DFT results

tetragonal NbFe2Pd in P4/mmm
functional: r²SCAN+SOC
magnetocrystalline anisotropy energy per unit volume: 2.00 MJ/m³
MCA energy: 0.34 meV per magnetic atom
magnetocrystalline anisotropy field μ₀H_A: 8.3 T
magnetic hardness parameter: 2.63
theoretical (BH)_max: 72 kJ/m³